Calculations on Y6CTe3S2 in C2/m with r2SCAN (remark: metallic, and in good metals electrons carry most of the heat) yield a bulk over shear modulus of 1.55, a longitudinal sound speed of 5.12 km/s, a transverse sound speed of 3.02 km/s, a mean sound speed of 3.34 km/s, a Debye temperature of 344 K and a minimum lattice thermal conductivity of 0.74 W/(m K).
With r²SCAN+rVV10, we obtain for triclinic CrGa2S4 in P-1, #2 a bulk over shear modulus of 1.77, a longitudinal sound speed of 4.38 km/s, a transverse sound speed of 2.49 km/s, a mean sound speed of 2.77 km/s, a Debye temperature of 303 K and a minimum lattice thermal conductivity of 0.70 W/(m K).
With r2SCAN, we obtain for tetragonal CaSi2Y2 in P4/mbm, #127 (remark: metallic, and in good metals electrons carry most of the heat) a bulk over shear modulus of 1.35, a longitudinal sound speed of 6.07 km/s, a transverse sound speed of 3.71 km/s, a mean sound speed of 4.09 km/s, a Debye temperature of 422 K and a minimum lattice thermal conductivity of 0.90 W/(m K).
Calculations on monoclinic Cu3KS2 in C2/m, #12 with r2SCAN yield a bulk over shear modulus of 2.32, a longitudinal sound speed of 4.15 km/s, a transverse sound speed of 2.17 km/s, a mean sound speed of 2.43 km/s, a Debye temperature of 277 K and a minimum lattice thermal conductivity of 0.69 W/(m K).
Calculations on V5Mn4Fe in P4/mmm with r2SCAN (remark: metallic, and in good metals electrons carry most of the heat) yield a bulk over shear modulus of 1.16, a longitudinal sound speed of 5.58 km/s, a transverse sound speed of 3.54 km/s, a mean sound speed of 3.89 km/s, a Debye temperature of 489 K and a minimum lattice thermal conductivity of 1.3 W/(m K).
With r²SCAN+rVV10, we obtain for tetragonal BiPr2 in I4/mmm, #139 (remark: metallic, and in good metals electrons carry most of the heat) a bulk over shear modulus of 1.81, a longitudinal sound speed of 3.44 km/s, a transverse sound speed of 1.94 km/s, a mean sound speed of 2.16 km/s, a Debye temperature of 201 K and a minimum lattice thermal conductivity of 0.40 W/(m K).
With r2SCAN, we obtain for BaSi(AsO4)2 in C2/m a bulk over shear modulus of 1.44, a longitudinal sound speed of 5.65 km/s, a transverse sound speed of 3.40 km/s, a mean sound speed of 3.76 km/s, a Debye temperature of 471 K and a minimum lattice thermal conductivity of 1.2 W/(m K).
Calculations on triclinic C2H8ClN5O in P-1, #2 with r²SCAN+rVV10 yield a bulk over shear modulus of 2.80, a longitudinal sound speed of 4.10 km/s, a transverse sound speed of 2.02 km/s, a mean sound speed of 2.26 km/s, a Debye temperature of 322 K and a minimum lattice thermal conductivity of 1.0 W/(m K).
With r2SCAN, we obtain for orthorhombic Co6Mn5Ti in Immm, #71 (remark: metallic, and in good metals electrons carry most of the heat) a bulk over shear modulus of 1.81, a longitudinal sound speed of 6.52 km/s, a transverse sound speed of 3.68 km/s, a mean sound speed of 4.09 km/s, a Debye temperature of 535 K and a minimum lattice thermal conductivity of 1.5 W/(m K).
Calculations on MgInGaTe4 in I-4 with r²SCAN+rVV10 yield a bulk over shear modulus of 1.84, a longitudinal sound speed of 3.19 km/s, a transverse sound speed of 1.79 km/s, a mean sound speed of 1.99 km/s, a Debye temperature of 184 K and a minimum lattice thermal conductivity of 0.36 W/(m K).
With r2SCAN, we obtain for cubic PRhSe in P213, #198 a bulk over shear modulus of 1.52, a longitudinal sound speed of 6.46 km/s, a transverse sound speed of 3.82 km/s, a mean sound speed of 4.23 km/s, a Debye temperature of 495 K and a minimum lattice thermal conductivity of 1.2 W/(m K).
Calculations on trigonal CaF6SrZn in P-31c, #163 with r2SCAN yield a bulk over shear modulus of 2.71, a longitudinal sound speed of 5.16 km/s, a transverse sound speed of 2.57 km/s, a mean sound speed of 2.88 km/s, a Debye temperature of 344 K and a minimum lattice thermal conductivity of 0.92 W/(m K).